First-principles data

NbRh4Zn3 in P4/mmm by DFT (r2SCAN) → colour CIELAB (L*) 79, colour CIELAB (a*) -3, colour CIELAB (b*) -1, colour CIELAB (C*) 3